DFT results

Q: What does hybrid DFT (HSE06) give for Nb on Hf's site next to a vacancy of O in monoclinic HfO2 (P21/c) (charge -3, spin 1, on the O site with 3 Hf at a mean 2.08 Å, about C1 symmetry, nucleus: Hf with 6 O at 2.11 to 2.46 Å and 1 Nb at 2.78 Å, 2.78 Å from the atom with the most spin) (remark: the ground state is unsure)?
A: The Voronoi atomic spin population ρ is 0.051 electrons, the net s-electron spin within the atom's projector augmented-wave sphere is 0.003 electrons, the spin-up minus spin-down p occupation in the atom's PAW sphere is 0.003 electrons and the N<sub>d</sub>↑ − N<sub>d</sub>↓ in the atom's PAW sphere is 0.025 electrons.

Task: estimate the r²SCAN on HSE06 geometries result for Pd on Si's site in 4H-SiC (P63mc) (4H polytype, charge -1, spin 3/2, on the hexagonal site of Si, about C3v symmetry, nucleus: C with 3 Si at 1.84 Å and 1 Pd at 2.08 Å, 2.08 Å from the atom with the most spin, mean of 3 alike).
Answer: Voronoi atomic spin population ρ 0.320 electrons